Q: What does mBJ give for orthorhombic ZnGeN2 (uniaxially strained by +2.25% along [100])?
A: The directionally averaged hole effective mass (harmonic mean) is 0.776 m₀.